Calculated properties

[r²SCAN] WMoN2 (space group Imm2), +2% uniaxial strain along [100], other dimensions held: DOS near E_F (about ±0.2 eV) = 0.524 states/eV per atom, average electron speed at the Fermi level = 5.830 10⁵ m/s, strain-induced change in total energy = 7.895 meV atom⁻¹, tension-positive uniaxial stress = 12.36 GPa
[GGA-PBE] LuNiFeO₄ (space group No. 160), (0001) in-plane biaxial strain of +2.4%: lattice constant a = 3.501 angstrom, unit-cell edge length c = 23.89 angstrom, ρ_calc = 6.947 g/cm³, mean distance to the closest neighbouring atom = 1.968 angstrom, min. Ni–1NN distance = 1.963 angstrom, largest Ni–ligand distance in the first coordination shell = 2.139 angstrom